Simulation summary

Crystal & Space group & Theory & net μ_spin (SOC) [μB per formula unit] \\
\hline
Ca4IrGe & C2/c & DFT (r2SCAN) & 0.31 \\
V7W2Mo2 & C2/m, monoclinic & DFT (r2SCAN) & 1.53 \\
Sc2Bi & I4/mmm, tetragonal & DFT (r2SCAN) & 1.65 \\
Ni6SiTe2 & I4mm, tetragonal & DFT (r2SCAN) & 0.48 \\
Ba5Ti4TaO15 & Cmmm, orthorhombic & r2SCAN+U & 0.96 \\
La6RhAu2 & P21/c & DFT (r2SCAN) & 0.61 \\
Sc3Ir2In4 & P-6 & DFT (r2SCAN) & 0.22 \\
La5Au2Sb & I4/mcm, tetragonal & DFT (r2SCAN) & 1.14 \\
Tl2Np3TeO12 & P-1, triclinic & r2SCAN+U & 2.80 \\
Y5Ni2Sn & I4/mcm, tetragonal & DFT (r2SCAN) & 0.40 \\
BaCa3Au & Pm-3m, cubic & DFT (r2SCAN) & 0.02 \\
La5Sn3I & P6_3/mcm, hexagonal & DFT (r2SCAN) & 1.98 \\